## Y2Cu5Bi (space group P2_1/m)
r²SCAN results
net magnetic moment μ: 0.00 μB per atom

## CoZnGa (space group Pmmm)
r²SCAN results
net magnetic moment μ: 0.00 μB per atom

## Ge3N4 (space group I-42m)
r²SCAN results
net magnetic moment μ: 0.00 μB per atom

## CdMn3Se4 (space group Pmma)
r2SCAN+rVV10 results
net magnetic moment μ: 0.00 μB per atom

## SeS2 (space group C2)
r2SCAN+rVV10 results
net magnetic moment μ: 0.00 μB per atom

## Al5O3F9 (space group R-3c)
r²SCAN results
net magnetic moment μ: 0.00 μB per atom

## SrHf2CoP4 (space group C2/m)
r²SCAN results
net magnetic moment μ: 0.00 μB per atom

## GaTi2SiN5 (space group C2/m)
r²SCAN results
net magnetic moment μ: 0.00 μB per atom

## CuGaSi2 (space group Imm2)
r²SCAN results
net magnetic moment μ: 0.00 μB per atom

## RuSi2O7 (space group I4/m)
r2SCAN+rVV10 results
net magnetic moment μ: 0.00 μB per atom

## 4H-SrMnO3
r2SCANh results
net magnetic moment μ: 0.00 μB per atom

## TiGeO4 (space group I4_1/a)
r²SCAN results
net magnetic moment μ: 0.00 μB per atom